Calculated properties

Formula	Symmetry	Case	Theory	Remark	Result
Bi3GaO	Pm-3m	-	TPSS	-	formation energy -0.12 eV per atom
BiHf2NaO6	R3	-	GGA-PBEsol	-	lowest optical phonon at the zone centre (negative if imaginary) 105.0 cm⁻¹; mean electronic relative permittivity 5.087; long-wavelength refractive index (mean over directions) 2.255; birefringence (extraordinary less ordinary index) -0.086
ordered KMg0.5Cd0.5Bi	P-4m2	-	GGA-PBEsol	-	lowest optical phonon at the zone centre (negative if imaginary) 39.02 cm⁻¹
In2Ga3BSb6	Pmm2	-	r²SCAN	without LO-TO splitting	highest zone-center phonon frequency 470 cm⁻¹
Fr2ScInI6	Fm-3m	-	LDA (VWN)	-	calculated smallest direct gap 1.832 eV
TaTiW4	Cmmm	-	LAK	-	volume 16.7 Å³ per atom
AlNi7	I4/mmm	+0.75% biaxial strain in the (100) plane	PET-OMat-S (machine-learned potential)	-	volume 11.0 Å³ per atom
Al3As2CuSe2	P-4m2	-	PBEsol+U	-	mean electron effective mass 0.13 electron masses
HfCoGe2	P4/nmm	-	HSE	-	calculated band gap 0.00 eV
Co6Sc3TiZr2	Cmmm	+1.2% biaxial strain in the (001) plane	GGA-PBEsol	-	net magnetic moment 0.20 μB per atom
LaYNi2	Pm	-	r²SCAN	-	volume 21.3 Å³ per atom
ThSi2-type barium digermanide	-	-	HSE	doubtful: it includes the strain energy of another functional's geometry	formation energy -0.51 eV per atom
Ba3LaN4	I4/mmm	-	GGA-PBEsol	-	formation energy -0.42 eV per atom
Ba2CaO8Ta2	R-3m	-	r²SCAN	-	formation energy -3.16 eV per atom
AgCl4MgRb	I4mm	-	r²SCAN	-	density 3.181 g/cm³; mean distance to the nearest neighbour 2.511 Å; lattice constant a 4.742 Å; lattice constant c 16.68 Å; mean distance from the Ag site to its 9 nearest neighbours 3.358 Å
AsGeRu2Y	I4mm	-	HSE	-	density of states within about 0.2 eV of the Fermi level 0.280 states/eV per atom; shear modulus (Hill average) 86.53 GPa; Young's modulus (Hill average) 219.3 GPa; elastic constant C11 285.2 GPa; elastic constant C12 107.8 GPa; elastic constant C13 94.53 GPa